Calculations on NaHoTi₂O₆ (Pmn2₁) with GGA-PBEsol yield a density of 5.84 g/cm³.
With r²SCAN, we obtain for HfAu₂Zn (P4/mmm) a density of 15.27 g/cm³ and a cohesive energy of 4.06 eV/atom.
With r²SCAN, we obtain for KAlSiO₄ (I4̄) a density of 2.47 g/cm³, an energy above competing phases of 29 meV/atom and a cohesive energy of 5.92 eV/atom. Experimentally, KAlSiO4 (orthorhombic) has a density of 2.6 g/cm³ (293 K).
Calculations on CaPb2GeS4 (R-3m) with r²SCAN yield a density of 5.65 g/cm³ and a cohesive energy of 3.88 eV/atom.
With r²SCAN, we obtain for Mg₃AuGa₂Al₃ (P6̄2m) a density of 4.99 g/cm³, an energy above competing phases of -19 meV/atom, a cohesive energy of 3.05 eV/atom and a states at Fermi level of 0.31 per eV per atom.
With r²SCAN, we obtain for Li₂CaZn₂As₂ (R3̄m) a density of 4.50 g/cm³ and a cohesive energy of 2.72 eV/atom.
Calculations on Tl₇Se (P4/mmm) with r²SCAN yield a density of 10.54 g/cm³, a cohesive energy of 2.25 eV/atom and a states at Fermi level of 0.385 per eV per atom.
Calculations on Zn2NF (Pmc21) with r²SCAN+rVV10 yield a density of 5.23 g/cm³, an energy above competing phases of 6 meV/atom and a cohesive energy of 3.28 eV/atom.
Calculations on Cu4Zn3Ga (Im-3m) with r²SCAN yield a density of 8.59 g/cm³, an energy above competing phases of 19 meV/atom, a cohesive energy of 2.96 eV/atom and a states at Fermi level of 0.22 per eV per atom.
With r²SCAN+rVV10, we obtain for 1H-CaAlSi a density of 2.38 g/cm³, an energy above competing phases of -3 meV/atom, a cohesive energy of 4.04 eV/atom and a states at Fermi level of 0.32 per eV per atom.
Calculations on Na₂SrSe₂ (P3̄m1) with GGA-PBEsol yield a density of 3.57 g/cm³.
With optB86b-vdW, we obtain for LiCaAs (Pnma) a density of 3.35 g/cm³ and an energy above competing phases of -84 meV/atom.